Crystal; Symmetry; Method; Mean electron effective mass [electron masses]
HgNi2F6; P-31m; r2SCAN+U; 0.53